First-principles data

Task: estimate the rVV10 result for Hg5O2 (space group P-1).
Answer: computed band gap 0.00 eV

Task: estimate the r2SCAN+rVV10 result for Li4CdP2 (space group P3m1).
Answer: computed band gap 0.48 eV

Q: What does r2SCAN+rVV10 give for NaCaP (space group P4/nmm)?
A: The computed band gap is 1.76 eV.

Task: estimate the r2SCAN result for Ti2MnBe2 (space group Fdd2).
Answer: computed band gap 0.00 eV